DFT results

r2SCAN gives La2 Ni4 Sb3 Sn1 (space group P-4m2) a plasma energy ħω_p of 3.97 eV, an RMS Fermi velocity of 4.78 ×10⁵ m/s, a resistivity–mean free path product (ρλ) of 15.7 ×10⁻¹⁶ Ω m², a ħω_p,min of 3.19 eV, a maximum plasma frequency of 4.30 eV and a product of bulk resistivity and mean free path (ρ0λ) along the optimal axis of 13.4 ×10⁻¹⁶ Ω m².

r2SCAN predicts that In1 Ir2 Nb2 (space group P4/mbm) has an enthalpy of formation of -0.48 eV per atom.